Computed values

When the initial uptake of tetraisopropoxohafnium with no inhibitor on wurtzite CoO(0001) with 5.7 bridging OH per nm² (a model of cobalt's native oxide) versus amorphous SiO2 with 4.1 OH per nm² (precursor at 10 Pa) is calculated with transition-state theory on HSE06-D3(BJ)//r²SCAN+rVV10 (no better than guessing on published processes) (remark: r2SCAN+rVV10 missed its lab check on sticking probabilities; first steps on ideal surfaces, not a film's selectivity; one patch of a glass that a learned potential made; the slab has a lower form; this approach missed its lab check on selectivity; uptake on oxidised Co may be too high), the log10 of the uptake rate on oxidised Co over that on SiO2 (150 °C) is 0.0, the log10 of the uptake rate on oxidised Co over that on SiO2 (250 °C) is 0.0 and the log10 of the uptake rate on oxidised Co over that on SiO2 (350 °C) is 0.0.